Computed values

Compound, Symmetry, Method, Result
Sc3Cu2Ga3, Cmcm, r2SCAN, "electrons per atom (filled shells, Ga 4p) 2.8; band centre from the Fermi level (filled shells, Ga 4p) -2.37 eV"
Fe2Rh4InAl, P4/mmm, r2SCAN, elastic constant (C11) 324 GPa; elastic constant (C12) 113 GPa; elastic constant (C13) 169 GPa; elastic constant (C33) 267 GPa; elastic constant (C44) 116 GPa; elastic constant (C66) 93.3 GPa
NiAlS2, I212121, r2SCAN, elastic constant (C11) 115 GPa; elastic constant (C12) 72.6 GPa; elastic constant (C13) 73.0 GPa; elastic constant (C22) 140 GPa; elastic constant (C23) 77.8 GPa; elastic constant (C33) 126 GPa
Pt2AlSi, P4mm, r2SCAN, formation energy -0.8 eV per atom
Y2Ir3Ga, P63/mmc, r2SCAN, shear modulus 72.0 GPa; Young's modulus 190 GPa; Poisson ratio 0.32; density 12.8 g/cm³; hydrostatic bulk modulus 176 GPa; universal anisotropy index 0.60
PSe, C2/m, r2SCAN+rVV10 shifted to the HSE06 gap, refractive index at long wavelengths 2.79; electronic permittivity 7.81; refractive index at 589 nm 3.13; birefringence at long wavelengths 0.754; birefringence at 589 nm 0.871; onset of direct absorption at 1 per μm 2.12 eV
Y6P3Se2S, C2/m, r2SCAN, formation energy -2.1 eV per atom
Y3Pd2Sn3, P-62m, r2SCAN, unscreened plasma energy of free electrons 4.22 eV; least unscreened plasma energy over polarisations 3.24 eV; lowest plasmon 14.14 eV; plasmonic quality −ε1/ε2 at 633 nm 0.21; sunlight absorbed by an opaque piece 39 %; daylight through a 10 nm film 30 %